Calculations on a Ga atom (bonded to 4 O and 1 H; to 4 O without the defect; 1.96 Å from the defect) at an O vacancy holding one H (charge -1; as H on metal; the missing O was bonded to 2 Ga and 1 Zn; nearest metals Zn at 1.9 Å, Ga at 2.0 Å, Ga at 2.7 Å, Ga at 3.2 Å and In at 3.4 Å) in In-Ga-Zn oxide (amorphous, 1:3:2 metal atomic ratio) with LAK on r2SCAN geometries (remark: such values missed their lab check; a learned potential made the glass; metals trap two of the electrons, and in HSE06 such forms are almost never as stable as charge +1) yield a ⁷¹Ga C_Q of -18.8 MHz. With HSE06 on r2SCAN geometries, we obtain for a Ga atom (bonded to 4 O; 3.78 Å from the defect) at an O vacancy holding two H (charge 0; as two H on metals; the missing O was bonded to 2 Ga and 1 Zn; nearest metals Ga at 1.7 Å, Ga at 1.9 Å, Zn at 2.0 Å, Zn at 3.8 Å and In at 3.9 Å) in amorphous InGaZnO4 (remark: such values missed their lab check; a learned potential made the glass) a ⁷¹Ga C_Q of 10.8 MHz. With DFT (r2SCAN), we obtain for a Ga atom (bonded to 5 O; to 4 O without the defect; 3.90 Å from the defect) at an O vacancy (charge +2; the missing O was bonded to 3 Ga; nearest metals Ga at 2.1 Å, Ga at 2.4 Å, Ga at 3.0 Å, Ga at 3.2 Å and Ga at 3.5 Å) in amorphous Ga2O3 (remark: such values missed their lab check; a learned potential made the glass; the structure isn't a minimum in HSE06; includes a lasting rearrangement of the glass) a ⁷¹Ga C_Q of 31.9 MHz and a quadrupole asymmetry parameter η of 0.25. With HSE06 on r2SCAN geometries, we obtain for a Ga atom (bonded to 4 O; 3.05 Å from the defect) at an O vacancy holding two H (charge 0; as two H on metals; the missing O was bonded to 2 Ga and 2 Zn; nearest metals Ga at 1.9 Å, Zn at 2.3 Å, Zn at 2.7 Å, Zn at 3.0 Å and Ga at 3.0 Å) in a-GaZnO (Ga:Zn = 1:1) (remark: such values missed their lab check; a learned potential made the glass) a ⁷¹Ga C_Q of -26.8 MHz. Calculations on a Ga atom (neighbours O at 1.82, 1.85 and 1.88 Å; H at 1.69 Å; nearest metal In at 2.98 Å; 1.69 Å from the defect) at an O vacancy holding one H (charge -1; as H on metal; the missing O was bonded to 1 In and 2 Ga; nearest metals Ga at 1.8 Å, In at 2.1 Å, Ga at 2.7 Å, In at 3.2 Å and Zn at 3.3 Å) in In-Ga-Zn oxide (amorphous, 2:1:1 metal atomic ratio) with LAK on r2SCAN geometries (remark: such values missed their lab check; a learned potential made the glass; it may ionize in a larger cell; metals trap two of the electrons, and in HSE06 such forms are almost never as stable as charge +1; includes a lasting rearrangement of the glass) yield a ⁷¹Ga C_Q of 19.5 MHz and a quadrupole asymmetry parameter η of 0.69. With HSE06 on r2SCAN geometries, we obtain for a Ga atom (bonded to 4 O at 1.81 to 1.91 Å) in In-Ga-Zn oxide (amorphous, 1:1:2 metal atomic ratio) (defect-free, quenched sample 1) (remark: such values missed their lab check; a learned potential made the glass) a ⁷¹Ga C_Q of -18.2 MHz. With HSE06 on r2SCAN geometries, we obtain for a Ga atom (bonded to 4 O; 2.39 Å from the defect) at interstitial H (charge +1; as a hydroxyl; nearest metals Zn at 2.4 Å, Ga at 2.4 Å, In at 2.4 Å, Ga at 2.8 Å and In at 2.8 Å) in In-Ga-Zn oxide (amorphous, 1:2:1 metal atomic ratio) (remark: such values missed their lab check; a learned potential made the glass) a ⁷¹Ga C_Q of 21.0 MHz. With LAK on r2SCAN geometries, we obtain for a Ga atom (bonded to 4 O at 1.81 to 1.88 Å) in a-InGaO (In:Ga = 1:1) (defect-free, quenched sample 1) (remark: such values missed their lab check; a learned potential made the glass) a ⁷¹Ga C_Q of 14.6 MHz. Calculations on a Ga atom (bonded to 4 O; 3.42 Å from the defect) at interstitial H (charge -1; as H on metal; nearest metals Ga at 1.6 Å, Ga at 2.6 Å, Ga at 3.1 Å, Ga at 3.2 Å and Ga at 3.3 Å) in a-InGaO (In:Ga = 1:5) with LAK on r2SCAN geometries (remark: such values missed their lab check; a learned potential made the glass; usually not the lowest form at this charge; the sign means little, as η is near 1) yield a ⁷¹Ga C_Q of 20.4 MHz. With DFT (r2SCAN), we obtain for a Ga atom (bonded to 5 O; 3.77 Å from the defect) at interstitial H (charge -1; as H on metal; nearest metals In at 1.9 Å, In at 2.0 Å, In at 2.2 Å, Zn at 2.9 Å and Ga at 3.2 Å) in In-Ga-Zn oxide (amorphous, 2:2:1 metal atomic ratio) (remark: such values missed their lab check; a learned potential made the glass; usually not the lowest form at this charge) a ⁷¹Ga C_Q of 13.6 MHz and a quadrupole asymmetry parameter η of 0.31. Calculations on a Ga atom (bonded to 4 O; 2.66 Å from the defect) at an O vacancy holding one H (charge +1; as H on metal; the missing O was bonded to 1 In and 2 Ga; nearest metals Ga at 1.7 Å, In at 2.2 Å, Ga at 2.4 Å, Ga at 2.7 Å and Ga at 3.5 Å) in amorphous In-Ga oxide (In:Ga = 3:1) with LAK on r2SCAN geometries (remark: such values missed their lab check; a learned potential made the glass) yield a ⁷¹Ga C_Q of -8.7 MHz. Calculations on a Ga atom (bonded to 4 O; 3.26 Å from the defect) at an O vacancy holding two H (charge 0; as two H on metals; the missing O was bonded to 1 Ga and 2 Zn; nearest metals Zn at 1.8 Å, Zn at 1.9 Å, Ga at 2.4 Å, Zn at 3.3 Å and Ga at 3.3 Å) in amorphous In-Ga-Zn oxide (In:Ga:Zn = 1:1:4) with DFT (r2SCAN) (remark: such values missed their lab check; a learned potential made the glass) yield a ⁷¹Ga C_Q of -8.5 MHz and a quadrupole asymmetry parameter η of 0.67. Calculations on a Ga atom (bonded to 5 O at 1.89 to 2.03 Å) in a-InGaO (In:Ga = 1:2) (defect-free, quenched sample 1) with LAK on r2SCAN geometries (remark: such values missed their lab check; a learned potential made the glass) yield a ⁷¹Ga C_Q of 9.7 MHz. Calculations on a Ga atom (bonded to 5 O; to 4 O without the defect; 2.62 Å from the defect) at interstitial H (charge -1; as a hydroxyl; nearest metals Zn at 2.6 Å, Ga at 2.6 Å, In at 2.8 Å, Ga at 2.9 Å and Zn at 3.3 Å) in In-Ga-Zn oxide (amorphous, 3:2:1 metal atomic ratio) with LAK on r2SCAN geometries (remark: such values missed their lab check; a learned potential made the glass; metals trap two of the electrons, and in HSE06 such forms are almost never as stable as charge +1; includes a lasting rearrangement of the glass) yield a ⁷¹Ga C_Q of 10.0 MHz. Calculations on a Ga atom (bonded to 4 O and 1 H; to 5 O without the defect; 1.97 Å from the defect) at an O vacancy holding one H (charge +1; as H on metal; the missing O was bonded to 3 Ga; nearest metals Ga at 1.8 Å, Ga at 2.0 Å, Ga at 2.2 Å, Ga at 3.1 Å and Zn at 3.1 Å) in In-Ga-Zn oxide (amorphous, 1:4:1 metal atomic ratio) with DFT (r2SCAN) (remark: such values missed their lab check; a learned potential made the glass) yield a ⁷¹Ga C_Q of 19.7 MHz and a quadrupole asymmetry parameter η of 0.80. With LAK on r2SCAN geometries, we obtain for a Ga atom (bonded to 4 O; to 5 O without the defect; 2.18 Å from the defect) at an O vacancy (charge +2; the missing O was bonded to 3 In and 1 Ga; nearest metals Ga at 2.2 Å, In at 2.3 Å, In at 2.4 Å, In at 2.5 Å and Zn at 3.2 Å) in In-Ga-Zn oxide (amorphous, 3:1:2 metal atomic ratio) (remark: such values missed their lab check; a learned potential made the glass; the sign means little, as η is near 1) a ⁷¹Ga C_Q of -13.8 MHz.